Computed values

Li3Sb (Fm-3m) by r²SCAN+rVV10 -> ΔH<sub>f</sub> -0.72 eV atom⁻¹
IrTeBr (#216) by PBE -> ΔH<sub>f</sub> -0.23 eV atom⁻¹